[DFT-r2SCAN] Tl4Nb4O13 in F-43m, neutral missing oxygen atom (v_O), O-rich limit: energy of formation = -0.24 eV
[DFT-r2SCAN] YHf2N3 in C2/m, neutral missing nitrogen atom (v_N), N-rich limit: energy of formation = 4.07 eV